First-principles data

initial complex of TaH(CH₃)₃Cl with BH₃ on the gas-phase ligand-exchange pathway to TaH₂(CH₃)₃ + BH₂Cl, singlet by ωB97X-D3(BJ) -> B-Cl distance (bond that the reaction forms) 3.49 Å, B-Cl Mayer bond order (bond that the reaction forms) 0.00